{"formula": "Sb on Cu's site in amorphous Cu50Zr50", "case": "mean over sites", "xc": "RPBE on r²SCAN geometries", "remark": "the same calculation in r2SCAN missed its lab check; a learned potential made the glass; only 1 site gave a value; sites were chosen for an easy hop of the host's atom", "ΔEa vs Cu self-diffusion, vacancy hop (barrier difference − binding) [eV]": 0.00}